We ran DFT-HSE06 on fluorine at an interstitial site in gallium nitride (GaN) (charge 0, spin 1/2, about Cs symmetry, nucleus: Ga with 4 N at 1.95 Å, 1.95 Å from the atom with the most spin, mean of 2 alike) (remark: this charge is never the stable one) and found that its ⁶⁹Ga quadrupole coupling constant is 18.2 MHz, its asymmetry parameter η is 0.68, its spin-up minus spin-down electron count in the atom's Voronoi cell is -0.007 electrons, its l = 0 projected spin population in the atom's PAW sphere is -0.004 electrons, its p contribution to the site's PAW-sphere spin magnetisation is -0.009 electrons and its atomic d spin population ρd (PAW sphere) is 0.004 electrons.